Calculated properties

According to HSE06+D3(BJ), Ge3Ga3Sb3Se2S (space group P31m, #157) has a me* of 0.13 m0. According to PBEsol, PtTe2 (space group P-3m1) has a bulk modulus B0 of 65 GPa. At the optB88-vdW level, WC (space group Fm-3m, #225) (remark: doubtful) shows a mean Fermi speed of 7.010 10⁵ m/s. At the MACE-MPA-0 (machine-learned potential) level, CsNaLiTaS4 (space group I-4, #82) shows an average volume per atom of 28.8 Å³/atom. At the PET-OMat-S (machine-learned potential) level, CdSbAs (space group R3m, #160) shows an average volume per atom of 26.6 Å³/atom. According to BLYP, ordered Sn0.5Ge0.5C (space group Cmmm, #65) has a highest Γ-point phonon frequency of the simulation cell of 708.0 cm-1. At the r2SCAN-L level, Yb2AgRu3Si4 (space group C222, #21) shows an average volume per atom of 17.1 Å³/atom. At the SevenNet-0 (machine-learned potential) level, Ca4Ga2Al (space group R-3m, #166) shows a formation enthalpy of -0.30 eV atom⁻¹. At the Stillinger-Weber (force field) level, CdZnSSe (space group P3m1) (-0.8% biaxial strain in the (0001) plane) (remark: without LO-TO splitting) shows a top zone-centre optical mode of 429 cm-1. According to PET-OMAD-S (machine-learned potential), famatinite-type Cu3AsSe4 (-0.8% uniaxial strain parallel to [001]) (remark: without LO-TO splitting) has a top zone-centre optical mode of 225 cm-1. According to LDA, α-KBH4 (space group F-43m, #216) has a calculated energy gap of 5.73 eV. At the HSE06 level, YZrB4 (space group Immm, #71) (remark: doubtful: it includes the strain energy of another functional's geometry) shows a formation enthalpy of -0.84 eV atom⁻¹.